Computed values

Within PBEsol on r2SCAN geometries, an extra Si atom in amorphous Ti37Al27C36 (relaxed from the largest voids, mean over sites) (remark: not checked against measurements; a learned potential made the glass) is found to have a solution energy referenced to bulk Si of -0.12 eV.